Computed values

formula	symmetry	method	volume [Å³ per atom]
Bi₅SbS₃Te₆	Cm, #8	PET-OMAD-S+D3(BJ) (machine-learned potential)	29
TaNbMoCr	F4̄3m, #216	SevenNet-l3i5 (machine-learned potential)	16
Nb2Mo5W	Immm	OFR2	16
Mg2Pt3Pd8	P-1	r2SCAN meta-GGA	15
LaZn₃Si	Fmm2, #42	r2SCAN meta-GGA	19
Sr₂Rh	Fm3̄m, #225	r2SCAN+D3(BJ)	31
Au₃InBiSb	Amm2, #38	PET-OMat-S (machine-learned potential)	25
ordered Zr₁.₅Ti₀.₅B	Cm, #8	DFT (PBEsol)	15
Nb₄MoNi	P4/mmm, #123	DFT (PBEsol)	16
Co₂Pt₂Ni₃	R3̄m, #166	PET-OMat-S (machine-learned potential)	13
ordered Ta₀.₂₅Nb₀.₇₅Ru₃	Im3̄m, #229	r2SCAN meta-GGA	15
V₂Fe₃Al	P4/mmm, #123	DFT (PBEsol)	11